Computed values

Formula  Symmetry  Method  Result
Au₁₄InGe  Amm2, #38  r²SCAN  4s orbital population per Ge atom (occupied states) 1.7; normalized first moment of the occupied Ge 4s projected density of states about E_F -7.95 eV; 4p orbital population per Ge atom (occupied states) 2.8; normalized first moment of the occupied Ge 4p projected density of states about E_F -4.14 eV
AlAsSe₄  C2/c, #15  r2SCAN+rVV10  3p orbital population per Al atom (occupied states) 1.6; 4s orbital population per As atom (occupied states) 1.5; VBM-referenced center of mass of the occupied As 4s partial DOS -12.09 eV; 4p orbital population per As atom (occupied states) 2.8; 4p orbital population per Se atom (occupied states) 4.4; VBM-referenced center of mass of the occupied Se 4p partial DOS -2.09 eV
LaNiRhGaP  P4/nmm, #129  r²SCAN  4d orbital population per Rh atom (occupied states) 8.4; normalized first moment of the occupied Rh 4d projected density of states about E_F -2.57 eV; 4s orbital population per Ga atom (occupied states) 1.1; normalized first moment of the occupied Ga 4s projected density of states about E_F -6.85 eV; 4p orbital population per Ga atom (occupied states) 2.0; normalized first moment of the occupied Ga 4p projected density of states about E_F -3.40 eV
Na₅H₇S₄O₁₈  P1̄, #2  r²SCAN  1s orbital population per H atom (occupied states) 0.4; VBM-referenced center of mass of the occupied H 1s partial DOS -7.36 eV; 3p orbital population per S atom (occupied states) 1.3; VBM-referenced center of mass of the occupied S 3p partial DOS -6.02 eV; 2p orbital population per O atom (occupied states) 4.9; VBM-referenced center of mass of the occupied O 2p partial DOS -2.86 eV
Ti₂Fe₅GaB₂  P4/mbm, #127  r²SCAN  4p orbital population per Ga atom (occupied states) 2.6; normalized first moment of the occupied Ga 4p projected density of states about E_F -3.83 eV; 2p orbital population per B atom (occupied states) 2.7; normalized first moment of the occupied B 2p projected density of states about E_F -4.30 eV
Sc2Cu2In  P4/mbm  r²SCAN  5p orbital population per In atom (occupied states) 2.8; normalized first moment of the occupied In 5p projected density of states about E_F -2.46 eV
Hf₂Ru₅SiB₂  P4/mbm, #127  r²SCAN  2p orbital population per B atom (occupied states) 2.4; normalized first moment of the occupied B 2p projected density of states about E_F -4.19 eV
Cs2HgBiH  P21/m  r2SCAN+rVV10  5p orbital population per Cs atom (occupied states) 6.0; VBM-referenced center of mass of the occupied Cs 5p partial DOS -9.46 eV; 5d orbital population per Hg atom (occupied states) 9.9; VBM-referenced center of mass of the occupied Hg 5d partial DOS -7.09 eV; 6s orbital population per Bi atom (occupied states) 1.9; VBM-referenced center of mass of the occupied Bi 6s partial DOS -9.93 eV
YPt₄Al  Cmmm, #65  r²SCAN  4d orbital population per Y atom (occupied states) 1.9; normalized first moment of the occupied Y 4d projected density of states about E_F -3.20 eV; 5d orbital population per Pt atom (occupied states) 9.0; normalized first moment of the occupied Pt 5d projected density of states about E_F -3.50 eV; 3p orbital population per Al atom (occupied states) 2.2; normalized first moment of the occupied Al 3p projected density of states about E_F -4.37 eV
C₂H₈BiGeNS₄  P2₁, #4  r2SCAN+rVV10  2p orbital population per C atom (occupied states) 3.1; VBM-referenced center of mass of the occupied C 2p partial DOS -5.83 eV; 3p orbital population per S atom (occupied states) 4.6; VBM-referenced center of mass of the occupied S 3p partial DOS -1.69 eV
La₃Ir₂Sn₇  Cmmm, #65  r²SCAN  5s orbital population per Sn atom (occupied states) 1.4; normalized first moment of the occupied Sn 5s projected density of states about E_F -7.53 eV; 5p orbital population per Sn atom (occupied states) 2.6; normalized first moment of the occupied Sn 5p projected density of states about E_F -2.91 eV
NbS₃  P2₁/m, #11  r2SCAN+rVV10  4d orbital population per Nb atom (occupied states) 3.9; 3p orbital population per S atom (occupied states) 4.3; normalized first moment of the occupied S 3p projected density of states about E_F -4.32 eV
La₆Sn₂ON  Fm3̄m, #225  r2SCAN+rVV10  5p orbital population per Sn atom (occupied states) 2.9; normalized first moment of the occupied Sn 5p projected density of states about E_F -2.09 eV; 2p orbital population per O atom (occupied states) 4.7; normalized first moment of the occupied O 2p projected density of states about E_F -5.48 eV; 2p orbital population per N atom (occupied states) 3.8; normalized first moment of the occupied N 2p projected density of states about E_F -3.37 eV
NaNb₃Te₄O₁₆  P2₁/m, #11  r²SCAN  4d orbital population per Nb atom (occupied states) 2.5; VBM-referenced center of mass of the occupied Nb 4d partial DOS -4.09 eV; 5s orbital population per Te atom (occupied states) 1.4; VBM-referenced center of mass of the occupied Te 5s partial DOS -8.10 eV; 5p orbital population per Te atom (occupied states) 1.8; VBM-referenced center of mass of the occupied Te 5p partial DOS -4.51 eV
LaAlO3  I4/mcm  r²SCAN  2p orbital population per O atom (occupied states) 5.0; VBM-referenced center of mass of the occupied O 2p partial DOS -2.18 eV
La₂MgVO₆  P2₁/c, #14  r2SCAN+U  2p orbital population per O atom (occupied states) 4.9; VBM-referenced center of mass of the occupied O 2p partial DOS -3.41 eV